[r²SCAN] cementite-type Pd3Si, at 600 K: cubic forces at classical thermal displacements percent of harmonic = 29, four phonon percent of heat carrying phonons scattering = 16, tunnelling percent of conductivity = 24
[r2SCAN+U] Sr3LaMnCrO8 (Amm2, no. 38), at 600 K: cubic forces at classical thermal displacements percent of harmonic = 19, four phonon percent of heat carrying phonons scattering = 14, tunnelling percent of conductivity = 18
[r2SCAN+U] zincochromite (zinc chromite), at 300 K: cubic forces at classical thermal displacements percent of harmonic = 15, four phonon percent of heat carrying phonons scattering = 6, tunnelling percent of conductivity = 1
[r²SCAN] Hf3SiO8 (P-43m), at 300 K: cubic forces at classical thermal displacements percent of harmonic = 11, four phonon percent of heat carrying phonons scattering = 10, tunnelling percent of conductivity = 6